Computed values

Compound & Space group & Case & Functional & Nearest-neighbour Cd–O distance, charge state 0 [angstrom] & Displacement of Cd from the lattice site in charge state 0 [angstrom] & Nearest-neighbour Cd–O distance, charge state -1 [angstrom] & Displacement of Cd from the lattice site in charge state -1 [angstrom] & Nearest-neighbour Cd–O distance, charge state -2 [angstrom] & Displacement of Cd from the lattice site in charge state -2 [angstrom] \\
\hline
alpha-quartz germanium oxide & No. 152 & Cd substituting for Ge (Cd_Ge) & r²SCAN & 2.03 & 1.42 & 2.08 & 0.50 & 2.15 & 0.22 \\